First-principles data

[HSE06] Be-substituted wurtzite Zn0.67Mg0.33O (4.17% cation-site substitution), no applied stress, one SQS realization with cell contents Zn30Mg16Be2O48 (remark: not checked against measurements): stiffened longitudinal acoustic velocity along c = 6.96 km s⁻¹
[HSE06] wurtzite ZnO with 25% Na and 25% Al on the cation sublattice, no applied stress, one SQS realization with cell contents Zn24Na12Al12O48 (remark: not checked against measurements): stiffened longitudinal acoustic velocity along c = 6.37 km s⁻¹